Computed values

| Compound | Case | Functional | Remark | Result |
|---|---|---|---|---|
| amorphous In-Ga-Zn oxide (In:Ga:Zn = 1:3:2) | O atom (neighbours Ga at 1.82 Å (which has 4 O), Zn at 1.90 Å (4 O), In at 2.18 Å (5 O); 3.05 Å from the defect) at an O vacancy (charge 0; the missing O was bonded to 2 Ga and 1 Zn; nearest metals Ga at 1.7 Å, Ga at 1.7 Å, Zn at 2.8 Å, Ga at 3.2 Å and Ga at 3.3 Å) | HSE06 ΔSCF on r2SCAN geometries | not checked against measurements; a learned potential made the glass | core-level O 1s binding-energy shift (relative to its element's mean in the defect-free film) -0.32 eV |
| clean W(110) | Pt atom (bonded to 4 C, and to 4 W of the surface) of intact adsorbed Pt(MeCp)Me3, at a coverage of 0.88/nm² | RPBE ΔSCF on r2SCAN+rVV10 geometries | its lab check passed, but had no case like this; partly dissociated, with a bond stretched by over 18%; its calibration, in a metal, may not carry over; at best metastable, as a reacted form is lower; less sure for a transition metal in a compound | core-level Pt 4f7/2 binding energy (from the Fermi level, calibrated to one measured line) 72.90 eV |
| 4H-SiC | substitutional Cl impurity at the C site next to a substitutional Ga impurity at the Si site (ClC–GaSi), 4H polytype, charge -1, spin 1/2, on the hexagonal site of C and the hexagonal site of Si, about C1 symmetry, nucleus: Si with 4 C at 1.88 to 1.89 Å and 1 Si at 2.64 Å, 2.64 Å from the atom with the most spin | HSE | the isotropic part lacks core polarization | principal ²⁹Si hyperfine value (smallest in size) -30.6 MHz; principal ²⁹Si hyperfine value (middle in size) -30.7 MHz; principal ²⁹Si hyperfine value (largest in size) -34.1 MHz |
| an O vacancy with added 2 H near the interface of amorphous Al2O3 on β-Ga2O3(-201) | 3.3 Å into the β-Ga2O3 from interface 1 | HSE | one site in one model; one charge is only metastable; includes a wider rearrangement of the stack; its depth differs with its charge; this method missed its lab check | transition level above valence band of β-Ga2O3 (+2/+1) 5.49 eV |
| GaN, layered hexagonal, buckling suppressed by constraint, cation-site dopants Mg (25%) and Sn (25%) | fully relaxed, single Ga24Mg12Sn12N48 SQS | LDA | not checked against measurements | energy relative to the wurtzite phase 275.9 meV per formula unit |
| monoclinic ZrO2 | substitutional Cl impurity at the O site next to a substitutional Ga impurity at the Zr site (ClO–GaZr), charge +1, spin 1/2, on the O site with 3 Zr at a mean 2.09 Å, about C1 symmetry, nucleus: O with 3 Zr at 2.10 to 2.18 Å and 1 O at 2.26 Å, 2.26 Å from the atom with the most spin | HSE | this charge is never the stable one | principal ¹⁷O hyperfine value (smallest in size) -0.55 MHz; principal ¹⁷O hyperfine value (middle in size) -1.51 MHz; principal ¹⁷O hyperfine value (largest in size) -152 MHz; core-polarization part of the isotropic ¹⁷O hyperfine coupling 43.3 MHz |
| the aqueous conversion of [Fe(C2H7NO)(OH)(H2O)2]⁺ (distorted trigonal bipyramidal, quintet, ligand bound by 1 alcohol OH and 1 amine N, protonated at coordinated alcohol O) to [Fe(C2H7NO)(OH)(H2O)3]⁺ (trigonal bipyramidal, quintet, ligand bound by 1 amine N, protonated at alcohol O) | balanced by liquid water; ligand, in any protonation state: ethanolamine | PBE0-D3(BJ)/SMD//B3LYP-D4 with no outer waters | not checked against measurements | standard Gibbs energy change at 25 °C 10.7 kJ/mol |
| single Ca atom on freestanding 1H-MoTe2 monolayer with an Te divacancy formed by removing the top and bottom Te atoms of one column | - | HSE06+rVV10 on r2SCAN+rVV10 geometries | not checked against measurements; assumes that the spin changes freely; leaving the opening costs more | barrier to pass through the sheet from where it lands 0.79 eV |
| palladium in place of an ruthenium atom in amorphous Ru50Ti50 | site average | r²SCAN | not checked against measurements; a learned potential made the glass; sites were chosen for an easy hop of the host's atom | binding energy to a neighbouring Ru vacancy (positive if they attract) 0.06 eV; barrier to hop into a neighbouring Ru vacancy 0.43 eV |
| bilayer of GaSe-type Ga2SSe (S-Ga-Ga-Se from the bottom) on SnS2 in AbC BccB stacking | sites labeled bottom to top, uppercase for anions and lowercase for cations, strained to the same lattice parameter | LDA | not checked against measurements | valence band maximum relative to the vacuum above -5.970 eV; conduction band minimum relative to the vacuum above -5.166 eV |
| short-circuited Ir(111)/Hf0.5Zr0.5O2(111)/Ir(111) capacitor with the film in the ferroelectric Pca2_1 phase | 6 cation planes thick, ordered alloy, fcc Ir strained to fit the film, abrupt single-domain model, polarization counted from cubic fluorite, with 1/2 O removed and 1/2 N added for each outermost cation at its top interface, polarized away from the top interface, at the interface that the polarization points away from | r2SCAN+rVV10 | not checked against measurements | distance from the film's outermost cations to the electrode's first plane 2.83 Å; buckling of the electrode's first plane 0.18 Å; Bader charge of the nearer half of the electrode 1.09 e/nm²; mean Bader charge of the film's outermost N -1.18 e; mean Bader charge of the film's outermost O -1.26 e; greatest height of the film's N beyond its outermost cations 1.50 Å |
| low quartz (SiO2) | substitutional C impurity at the O site next to a substitutional Zr impurity at the Si site (CO–ZrSi), charge +1, spin 1/2, about C1 symmetry, nucleus: Si with 3 O at 1.60 to 1.72 Å and 1 C at 1.82 Å, 1.82 Å from the atom with the most spin | HSE | a lower, rearranged state exists; the isotropic part lacks core polarization | principal ²⁹Si hyperfine value (smallest in size) 18.3 MHz; principal ²⁹Si hyperfine value (middle in size) 28.0 MHz; principal ²⁹Si hyperfine value (largest in size) 30.3 MHz |
| Fe_1 on clean InP(110) | - | GGA-PBEsol | the same calculation in r2SCAN+rVV10 missed its lab check on metal adatoms; the adatom is metastable, as it's lower once it enters or rearranges the surface; it lies within the top layers, so is no ordinary adatom; functionals disagree on its spin | adsorption energy from the free atom (negative if bound) -3.571 eV |
| initial intermediate of aqueous acid hydrolysis with H3O⁺ of the Ge-O bond in Ge(OH)3-OGe(OH)3, a cluster model for GeO2 | 2 further explicit waters, etchant at 1 mol/L, associative path; at this point: adduct | B3LYP-D4/C-PCM | - | Ge-O distance (bond to the leaving group) 1.787 Å |
| SiMe3Cl adsorbed on bare diamond(100), with symmetric dimers (2×1) | coverage 0.99 per nm², reacted: split into SiC2H6Cl (on C) and CH3 (on C), 1 Si-C bond opened | r2SCAN+rVV10 | this method missed its lab check; other products may be lower | reactive adsorption energy from the gas (negative if exothermic) -3.28 eV |
| Si–N bond rupture upon H3PO4 attack on the silicon nitride model compound Si(NH2)2(OH)-NHSiH3 in aqueous media | 3 extra explicit H2O, [etchant] = 1 M, associative pathway | ωB97M-V/SMD//B3LYP-D4 | this method missed its lab check; probably overstates the barrier, as another protonated group would leave first; ωB97M-V's Si-N barriers are far below those from measured etch rates | zero-point part of the Gibbs energy barrier at 25 °C -10.0 kJ/mol; thermal enthalpy part of the Gibbs energy barrier at 25 °C -4.1 kJ/mol; entropic (-TΔS) part of the Gibbs energy barrier at 25 °C 9.6 kJ/mol |
| AlCl4 adsorbed on the (10-11) facet of Ni2Al3 with Al as the terminating layer | - | RPBE//rev-vdW-DF2 | the same calculation in rev-vdW-DF2 missed its lab check; some starts fell apart, so it may be short-lived | formation energy (against Al(s), HCl(g) and H2(g)) -5.54 eV |
| surface reaction Si3H8* → SiH3SiH2* + SiH3* over Si-terminated C54-phase TiSi2(111) pre-covered by 15.4 F atoms per square nanometre | in-plane cell area 1.36 nm² | harmonic transition-state theory on RPBE//rev-vdW-DF2 | the surface itself rearranges; the layer rearranges into a lower form than its reference; an adsorbed state may be short-lived; it may split as it lands; the layer has a lower arrangement that the search missed; counts from the reactant's rearranged layer; the top may be too high, as its layer is in a higher form than the reactant's; may include a further rebuilding of the surface; only an estimate, as no saddle converged; the reactant is unbound in this method, so this means little | log10 of the forward rate constant in s⁻¹ (200 °C) -31.1; log10 of the forward rate constant in s⁻¹ (300 °C) -24.0; log10 of the forward rate constant in s⁻¹ (400 °C) -18.9 |
| the reaction AlH3(N(CH3)3)* → AlH2(N(CH3)3)* + H* on Al-terminated RuAl(100) precovered with 2.5 (EtCp) per nm² | 1.61 nm² cell | rev-vdW-DF2 | this method missed its lab check on clean surfaces' barriers; the layer rearranges into a higher form than its reference, and a lower one may exist; the search may have missed a lower arrangement of the layer | activation barrier from the adsorbed reactant 1.30 eV |
| the aqueous cleavage of the Ge-Ge bond of Ge(GeH3)(OH)2-GeH3 (a cluster model of germanium) by F⁻ | 4 further explicit waters, etchant at 1 mol/L, an alternative to the lowest path found, direct path with no adduct | LC-ωPBE-D3(BJ)/SMD//B3LYP-D4 | this method missed its lab check; ωB97M-V's barriers for Ge and SiGe are far above those from measured etch rates | Gibbs energy barrier at 25 °C (largest rise from the reactants or any minimum reached first) 126.5 kJ/mol |
| monoclinic HfO2 | substitutional C impurity at the O site next to a substitutional Si impurity at the Hf site (CO–SiHf), 4-coordinate O site, mean O–Hf bond length 2.20 Å, spin-only moments 1 μB (charge +1) and 0 μB (charge 0) | HISS | it has rearranged away from the named sites; one charge is never the lowest (negative U); such values missed their lab check | vertical emission energy if radiative (electron capture at charge +1) 1.07 eV; vertical photoionization energy (electron release from charge 0) 3.60 eV |
| amorphous In-Ga-Zn oxide (In:Ga:Zn = 1:4:1) | O atom (bonded to 2 Ga and 1 Zn; 3.18 Å from the defect) at an O vacancy (charge +2; the missing O was bonded to 2 Ga and 1 Zn; nearest metals Ga at 2.0 Å, Ga at 2.3 Å, Ga at 2.6 Å, Zn at 2.7 Å and In at 3.4 Å) | r²SCAN | such values missed their lab check; a learned potential made the glass; includes a lasting rearrangement of the glass | quadrupole coupling C_Q of ¹⁷O 6.13 MHz; field-gradient asymmetry η 0.62 |
| short-circuited Pt/PbZr0.5Ti0.5O3/Pt heterostructure (tetragonal P4mm film, all layers (001)-oriented) | 16 cation planes thick, ending in (Zr,Ti)O2 below and PbO above, ordered alloy, fcc Pt strained to fit the film, abrupt single-domain model, polarized toward the top interface | PBEsol on r2SCAN+rVV10 geometries | the same calculation in HSE06 missed its lab check | electron barrier (interface that the polarization points away from) 1.21 eV; electron barrier (interface that the polarization points toward) 1.01 eV; hole barrier (interface that the polarization points away from) 1.18 eV; hole barrier (interface that the polarization points toward) 1.39 eV |
| Ru(0001) slab with an ordered (2×2) overlayer of O adatoms in threefold hcp positions (¼ monolayer) | C atom (in C8H20N2Si; bonded to 2 H, N and C; C-N 1.50 Å, C-C 1.52 Å; one of 2 alike) of reacted SiH2(NEt2)2 (split into C8H20N2Si (on O and Ru) and 2 × H (on Ru)), at a coverage of 0.57/nm² | PBEsol ΔSCF on r2SCAN+rVV10 geometries | not checked against measurements; other products may be lower | core-level C 1s binding-energy shift (relative to C bonded to 2 H, N and C in gaseous SiH2(NEt2)2, after adding the adsorbate-free surface's work function) -0.51 eV |